Relaxed structures from a DFT study of these cases:
- the Si-C pair (Si on Cu's site and interstitial C) in CuAl2 (I4/mcm); θ phase structure, 96-site supercell
- Si on Cu's site in CuAl2 (I4/mcm); θ phase structure, 96-site supercell
- interstitial C in CuAl2 (I4/mcm); θ phase structure, 96-site supercell

They can include metastable forms, forms that only their symmetry keeps from distorting, and reference structures, such as a clean host or a free molecule. Many lattices were held, and may come from another functional. Learned potentials proposed many of the starting structures, and made any amorphous part.

A supercell with Si in place of Al (63 Al, 32 Cu and 1 Si atoms), relaxed in r2SCAN:
96
Lattice="0 -11.9845 0 11.9845 0 0 -5.9923 -5.9923 9.5887" pbc="T T T"
Al 3.954 -11.027 0
Al 9.942 -11.029 0
Al 0.964 -9.944 0
Al 6.949 -9.936 0
Al 11.053 -8.068 0
Al 5.045 -8.032 0
Al 2.032 -6.933 0
Al 8.129 -6.852 0
Al 3.951 -5.039 0
Si 9.943 -5.038 0
Al 0.966 -3.933 0
Al 6.913 -3.928 0
Al 5.037 -2.032 0
Al 11.048 -2.031 0
Al 8.048 -0.964 0
Al 2.046 -0.95 0
Cu 0.004 -11.981 1.199
Cu 6 -11.982 1.199
Cu 2.999 -8.981 1.199
Cu 8.991 -8.97 1.196
Cu -0.04 -5.983 1.189
Cu 6.011 -5.99 1.196
Cu 3 -2.992 1.199
Cu 8.997 -3.036 1.189
Al 9.942 -12.951 2.387
Al 3.953 -12.94 2.4
Al 2.041 -11.027 2.4
Al 8.043 -11.037 2.395
Al -0.952 -9.937 2.398
Al 5.05 -9.93 2.399
Al 0.949 -8.03 2.395
Al 6.96 -8.02 2.386
Al 9.933 -6.954 2.43
Al 3.943 -6.937 2.395
Al 2.03 -5.039 2.387
Al 8.027 -5.047 2.43
Al -0.967 -3.963 2.373
Al 5.043 -3.948 2.398
Al 0.941 -2.055 2.395
Al 6.95 -2.047 2.395
Cu -0.006 -11.989 3.59
Cu 5.991 -11.984 3.597
Cu 2.996 -8.989 3.597
Cu 8.984 -9 3.601
Cu -0.004 -5.991 3.593
Cu 5.981 -5.996 3.601
Cu 2.992 -3.002 3.59
Cu 8.99 -3 3.593
Al -0.953 -14.032 4.794
Al 5.041 -14.034 4.79
Al 2.037 -12.944 4.784
Al 8.032 -12.941 4.794
Al -2.051 -11.04 4.794
Al 3.946 -11.035 4.796
Al 0.946 -9.94 4.79
Al 6.941 -9.942 4.794
Al -0.952 -8.042 4.798
Al 5.039 -8.039 4.794
Al 8.029 -6.951 4.804
Al 2.04 -6.949 4.794
Al -2.046 -5.042 4.793
Al 3.941 -5.047 4.794
Al 0.949 -3.95 4.794
Al 6.939 -3.948 4.798
Cu -2.996 -14.982 5.992
Cu 2.992 -14.992 5.988
Cu -0.012 -11.989 5.988
Cu 5.988 -11.983 5.996
Cu -3 -8.994 5.999
Cu 2.998 -8.992 5.996
Cu -0.001 -5.992 5.992
Cu 5.986 -5.996 5.999
Al -0.942 -15.923 7.19
Al 5.04 -15.929 7.19
Al 0.968 -14.012 7.203
Al 6.941 -14.023 7.194
Al -2.049 -12.93 7.194
Al 3.941 -12.946 7.159
Al -3.963 -11.031 7.202
Al 2.034 -11.04 7.159
Al 5.025 -9.955 7.216
Al -0.949 -9.94 7.19
Al 0.958 -8.04 7.194
Al 6.933 -8.047 7.193
Al 3.949 -6.959 7.202
Al -2.039 -6.948 7.189
Al -3.952 -5.035 7.189
Al 2.051 -5.045 7.194
Cu -2.993 -14.973 8.389
Cu 2.999 -14.962 8.393
Cu 0.019 -11.982 8.393
Cu 5.953 -11.976 8.4
Cu -2.993 -8.984 8.39
Cu 3.005 -9.028 8.4
Cu 0.008 -5.99 8.389
Cu 5.997 -5.989 8.39

A supercell with Si in place of Cu (64 Al, 31 Cu and 1 Si atoms), relaxed in r2SCAN:
96
Lattice="0 -11.9845 0 11.9845 0 0 -5.9923 -5.9923 9.5887" pbc="T T T"
Al 9.954 -11.028 0
Al 8.023 -6.948 0
Al 0.956 -3.962 0
Al 5.036 -2.03 0
Cu 0.008 -11.977 1.199
Cu 5.984 -11.977 1.199
Cu 2.996 -8.988 1.199
Cu 8.988 -8.988 1.199
Cu 0.008 -6 1.199
Cu 5.984 -6 1.199
Cu 2.996 -2.996 1.199
Si 8.988 -2.996 1.199
Al 3.938 -12.93 2.399
Al 9.968 -12.859 2.429
Al 2.051 -11.026 2.399
Al 8.023 -11.028 2.397
Al -0.946 -9.931 2.399
Al 5.034 -9.934 2.399
Al 0.958 -8.043 2.399
Al 6.938 -8.046 2.399
Al 3.941 -6.95 2.399
Al 9.954 -6.948 2.397
Al 8.009 -5.118 2.429
Al 2.054 -5.047 2.399
Al -0.874 -3.976 2.429
Al 5.036 -3.962 2.397
Al 0.956 -2.03 2.397
Al 6.866 -2.017 2.429
Cu 8.988 -2.996 3.544
Cu 0.021 -11.972 3.605
Cu 5.98 -11.963 3.605
Cu 2.996 -8.988 3.606
Cu 8.988 -8.988 3.595
Cu 0.012 -6.013 3.605
Cu 5.971 -6.004 3.605
Cu 2.996 -2.996 3.595
Al -0.949 -14.034 4.779
Al 5.039 -14.022 4.806
Al 2.055 -12.934 4.797
Al 8.042 -12.933 4.779
Al -2.038 -11.031 4.806
Al 3.943 -11.029 4.815
Al 0.956 -9.935 4.815
Al 6.942 -9.93 4.797
Al -0.95 -8.047 4.797
Al 5.037 -8.042 4.815
Al 2.049 -6.948 4.815
Al 8.03 -6.945 4.806
Al -2.05 -5.043 4.779
Al 3.938 -5.042 4.797
Al 0.953 -3.955 4.806
Al 6.941 -3.942 4.779
Cu -2.996 -14.981 5.972
Cu 2.996 -14.981 5.993
Cu 0.008 -11.992 5.993
Cu 6 -11.977 5.993
Cu -2.996 -8.988 5.993
Cu 2.996 -8.988 6.014
Cu -0.008 -6 5.993
Cu 5.985 -5.985 5.993
Al -0.956 -15.927 7.171
Al 5.042 -15.922 7.188
Al 0.95 -14.039 7.188
Al 6.948 -14.034 7.171
Al -2.049 -12.94 7.171
Al 3.955 -12.938 7.18
Al -3.938 -11.035 7.189
Al 2.05 -11.036 7.207
Al -0.953 -9.947 7.18
Al 5.043 -9.935 7.207
Al 0.949 -8.042 7.207
Al 6.945 -8.03 7.18
Al -2.055 -6.942 7.188
Al 3.942 -6.941 7.207
Al -3.943 -5.036 7.171
Al 2.038 -5.039 7.18
Cu -2.996 -14.981 8.379
Cu 2.996 -14.981 8.391
Cu -0.012 -12.006 8.381
Cu 6.013 -11.997 8.381
Cu -2.996 -8.988 8.391
Cu 2.996 -8.988 8.442
Cu -0.021 -5.98 8.381
Cu 6.004 -5.971 8.381
Al -2.051 -17.019 9.587
Al -5.034 -15.926 9.587
Al 0.946 -15.923 9.587
Al -0.958 -14.035 9.587
Al 5.047 -14.039 9.587
Al -3.941 -12.943 9.587
Al 3.976 -11.111 9.556
Al -2.054 -11.039 9.587
Al 0.874 -9.968 9.556
Al 5.118 -8.009 9.556
Al -3.938 -6.938 9.587
Al 2.017 -6.866 9.556

A supercell with Si in place of Cu and interstitial C (64 Al, 1 C, 31 Cu and 1 Si atoms), relaxed in r2SCAN:
97
Lattice="0 -11.9845 0 11.9845 0 0 -5.9923 -5.9923 9.5887" pbc="T T T"
Al 10.006 -10.988 0.008
Al 8.019 -6.953 0.009
Cu 0.03 -11.968 1.209
Cu 5.991 -11.927 1.188
Cu 3.005 -8.988 1.199
Cu 8.998 -8.988 1.199
Cu 0.03 -6.009 1.188
Cu 5.991 -6.05 1.209
Cu 2.947 -2.996 1.199
C 5.873 -2.996 1.199
Si 9.09 -2.996 1.199
Al 9.976 -12.849 2.419
Al 2.015 -10.973 2.421
Al 8.019 -11.024 2.388
Al -0.934 -9.923 2.406
Al 5.025 -9.928 2.409
Al 6.949 -8.066 2.411
Al 0.961 -8.05 2.401
Al 3.952 -6.959 2.398
Al 10.006 -6.989 2.389
Al 2.063 -5.041 2.399
Al -0.839 -3.973 2.417
Al 0.955 -2.009 2.423
Al 3.876 -12.865 2.45
Al 8.069 -5.177 2.464
Al 4.915 -4.076 2.509
Al 6.95 -1.954 2.466
Cu 8.973 -3.001 3.533
Cu 0.012 -11.961 3.616
Cu 5.969 -11.979 3.598
Cu 3 -8.974 3.614
Cu 8.992 -8.992 3.589
Cu 0.024 -6.01 3.593
Cu 5.983 -6.005 3.62
Cu 2.987 -2.98 3.612
Al -0.953 -14.036 4.772
Al 5.031 -14.028 4.823
Al 2.042 -12.931 4.82
Al 8.056 -12.915 4.811
Al -2.033 -11.021 4.796
Al 3.941 -11.019 4.821
Al 0.965 -9.935 4.833
Al 6.938 -9.941 4.782
Al -0.951 -8.044 4.791
Al 5.042 -8.046 4.824
Al 2.038 -6.957 4.81
Al 8.023 -6.951 4.815
Al -2.042 -5.033 4.764
Al 0.953 -3.946 4.803
Al 6.944 -3.948 4.8
Al 3.907 -5.064 4.873
Cu -2.992 -14.983 5.965
Cu 2.989 -14.975 6.012
Cu -0.002 -11.991 5.998
Cu 5.991 -11.978 5.988
Cu -3.004 -8.994 5.974
Cu 3 -8.986 6.021
Cu -0.011 -5.993 5.975
Cu 5.981 -5.992 6.01
Al -2.086 -6.92 7.113
Al -0.95 -15.923 7.161
Al 5.042 -15.925 7.195
Al 0.946 -14.028 7.203
Al 6.957 -14.035 7.153
Al -2.051 -12.951 7.165
Al 3.959 -12.948 7.19
Al 2.064 -11.054 7.175
Al -3.95 -11.039 7.166
Al -0.961 -9.941 7.163
Al 5.039 -9.933 7.214
Al 0.952 -8.037 7.185
Al 6.945 -8.039 7.183
Al 3.95 -6.951 7.222
Al -3.954 -5.028 7.176
Al 2.031 -5.034 7.171
Cu -2.993 -14.995 8.372
Cu 3 -14.977 8.397
Cu -0.023 -11.99 8.388
Cu 6.004 -12.008 8.37
Cu -3.005 -9.005 8.374
Cu -0.01 -5.98 8.366
Cu 6.016 -5.975 8.393
Cu 2.981 -8.983 8.453
Al -2.116 -11.104 9.536
Al 0.958 -10.03 9.52
Al -1.077 -7.908 9.477
Al 2.077 -6.807 9.522
Al -2.04 -17.01 9.588
Al -5.031 -15.919 9.585
Al 0.957 -15.903 9.575
Al -0.967 -14.041 9.577
Al 5.058 -14.046 9.58
Al -3.977 -12.996 9.565
Al 3.984 -11.12 9.567
Al -5.037 -9.975 9.562
Al 5.154 -8.011 9.569
Al -3.93 -6.944 9.587

A supercell with Si in place of Cu and interstitial C (64 Al, 1 C, 31 Cu and 1 Si atoms), relaxed in r2SCAN:
97
Lattice="0 -11.9845 0 11.9845 0 0 -5.9923 -5.9923 9.5887" pbc="T T T"
Al 3.95 -11.019 0.007
Al 0.956 -9.936 0.003
Al 8.014 -6.96 0.014
Al 5.034 -2.035 0.002
Cu -0.004 -11.98 1.19
Cu 5.975 -11.976 1.198
Cu 3.001 -9.001 1.201
Cu 8.986 -8.982 1.196
Cu 0.025 -6.007 1.189
Cu 5.993 -6.008 1.202
Cu 2.998 -3.008 1.188
Si 8.979 -2.983 1.196
Al -0.98 -4.103 2.343
Al 1.065 -1.928 2.309
Al 3.94 -12.939 2.401
Al 9.899 -12.771 2.384
Al 2.045 -11.023 2.406
Al 7.963 -10.972 2.393
Al -0.954 -9.913 2.384
Al 5.041 -9.931 2.395
Al 0.976 -8.062 2.389
Al 6.934 -8.054 2.396
Al 3.984 -7 2.397
Al 9.96 -6.959 2.399
Al 2.12 -5.111 2.351
Al 8.008 -5.121 2.441
Al 5.043 -3.976 2.385
Al 6.845 -2.014 2.425
Cu 8.929 -3 3.542
Cu 5.978 -11.964 3.606
Cu 0.02 -11.916 3.606
Cu 3.003 -8.993 3.611
Cu 8.988 -8.993 3.595
Cu 0.015 -6.074 3.603
Cu 5.969 -6.012 3.606
Cu 3.039 -2.998 3.594
C -0.009 -2.947 3.582
Al 5.048 -14.016 4.816
Al 2.12 -12.864 4.842
Al 8.04 -12.938 4.772
Al -2.033 -11.027 4.805
Al 3.992 -10.981 4.83
Al 0.971 -9.918 4.833
Al 6.936 -9.927 4.807
Al -0.959 -8.066 4.81
Al 5.044 -8.048 4.826
Al 2.045 -6.958 4.81
Al 7.984 -6.992 4.806
Al -2.116 -5.112 4.826
Al 3.938 -5.041 4.793
Al 6.923 -3.951 4.788
Al -1.068 -13.909 4.864
Al 1.023 -4.038 4.855
Cu -2.997 -14.991 5.974
Cu 2.983 -14.971 5.994
Cu 0.022 -11.99 6.005
Cu 6.012 -11.977 5.994
Cu -2.996 -8.998 5.991
Cu 3.002 -8.977 6.023
Cu -0.016 -5.99 5.995
Cu 5.976 -5.986 5.991
Al -0.971 -15.932 7.194
Al 5.037 -15.915 7.177
Al 0.946 -14.037 7.21
Al 6.954 -14.041 7.168
Al -2.068 -12.924 7.234
Al 3.966 -12.94 7.181
Al -3.942 -11.027 7.176
Al 2.051 -11.021 7.22
Al -0.944 -9.944 7.179
Al 5.047 -9.933 7.211
Al 0.949 -8.038 7.211
Al 6.95 -8.028 7.179
Al -2.049 -6.951 7.19
Al 3.952 -6.944 7.194
Al 2.056 -5.052 7.222
Al -3.951 -5.029 7.174
Cu -3.004 -14.985 8.388
Cu 2.998 -14.974 8.394
Cu -0.005 -11.997 8.394
Cu 6.022 -12.003 8.373
Cu -2.991 -8.992 8.379
Cu 3.001 -8.98 8.447
Cu -0.021 -5.984 8.388
Cu 6.004 -5.964 8.371
Al 3.96 -11.139 9.504
Al 5.122 -8.007 9.53
Al -3.912 -6.915 9.525
Al 3.971 -17.002 9.574
Al 0.947 -15.924 9.584
Al -0.966 -14.033 9.582
Al 5.05 -14.038 9.587
Al -3.936 -12.955 9.583
Al -2.045 -11.038 9.581
Al -5.029 -9.958 9.569
Al 0.876 -9.963 9.574
Al 2.018 -6.856 9.568

A supercell with Si in place of Cu and interstitial C (64 Al, 1 C, 31 Cu and 1 Si atoms), relaxed in r2SCAN:
97
Lattice="0 -11.9845 0 11.9845 0 0 -5.9923 -5.9923 9.5887" pbc="T T T"
Al 3.945 -11.014 0.017
Al 5.028 -8.035 0.004
Al 8.019 -6.955 0.001
Al 5.054 -2.047 0.046
Al 2.05 -0.943 0.021
Al 0.939 -9.912 0.06
Cu 0 -11.98 1.212
Cu 5.987 -11.971 1.205
Cu 3 -8.981 1.213
Cu 8.991 -8.995 1.188
Cu 0.014 -6.008 1.189
Cu 5.976 -5.996 1.186
Cu 2.991 -2.998 1.203
Si 8.983 -2.989 1.198
Al 6.919 -8.065 2.34
Al 3.939 -12.93 2.397
Al 9.96 -12.86 2.437
Al 2.049 -11.021 2.398
Al 8.026 -11.024 2.396
Al -0.95 -9.937 2.395
Al 5.026 -9.939 2.409
Al 0.97 -8.04 2.399
Al 9.954 -6.954 2.372
Al 3.946 -6.947 2.402
Al 2.053 -5.051 2.397
Al 7.998 -5.115 2.393
Al -0.842 -3.954 2.364
Al 5.024 -3.967 2.384
Al 0.967 -2.018 2.41
Al 6.862 -2.009 2.426
Cu 8.977 -2.996 3.539
Cu 0.022 -11.98 3.609
Cu 5.979 -11.954 3.604
Cu 3.007 -8.99 3.612
Cu 8.999 -8.985 3.586
Cu 0.01 -6.02 3.596
Cu 5.976 -5.993 3.596
Cu 2.987 -2.994 3.593
Al 7.926 -7.055 4.73
Al -1.938 -4.937 4.696
Al 6.872 -3.879 4.734
Al -0.953 -14.034 4.791
Al 4.994 -13.977 4.797
Al 2.063 -12.929 4.798
Al 8.033 -12.921 4.772
Al -2.03 -11.045 4.8
Al 3.94 -11.034 4.81
Al 1.005 -9.981 4.816
Al 6.951 -9.937 4.804
Al -0.887 -8.11 4.754
Al 5.033 -8.038 4.823
Al 2.066 -6.957 4.809
Al 3.928 -5.032 4.787
Al 0.956 -3.959 4.809
Cu 2.999 -14.983 5.99
Cu -2.997 -14.933 5.973
Cu 0.012 -11.995 5.994
Cu 6 -11.979 5.992
Cu -2.991 -9.033 5.992
Cu 3 -8.993 6.02
C -3.02 -5.951 5.973
Cu 0.044 -6.004 5.993
Cu 5.936 -5.99 5.996
Al -0.896 -15.863 7.218
Al 5.038 -15.931 7.181
Al 0.995 -13.999 7.19
Al 6.952 -14.032 7.167
Al -2.04 -12.929 7.184
Al 3.95 -12.932 7.184
Al -3.942 -11.047 7.195
Al 2.06 -11.048 7.213
Al 4.998 -9.984 7.217
Al -0.953 -9.95 7.172
Al 6.88 -8.102 7.218
Al 0.958 -8.039 7.205
Al -1.973 -7.018 7.249
Al 3.926 -6.955 7.227
Al 2.054 -5.032 7.188
Al -4.061 -4.915 7.264
Cu -2.987 -14.977 8.39
Cu 3.005 -14.981 8.388
Cu -0.011 -12 8.378
Cu 6.013 -12.008 8.38
Cu -3.003 -8.975 8.391
Cu -0.026 -5.97 8.386
Cu 6.003 -5.988 8.394
Cu 2.988 -8.999 8.45
Al 0.877 -9.974 9.538
Al 3.963 -17.026 9.586
Al 0.952 -15.923 9.587
Al 5.038 -14.033 9.574
Al -3.934 -12.946 9.585
Al 3.975 -11.113 9.563
Al -2.058 -11.032 9.579
Al -5.026 -9.967 9.586
Al 5.11 -8.016 9.577
Al 2.015 -6.861 9.559
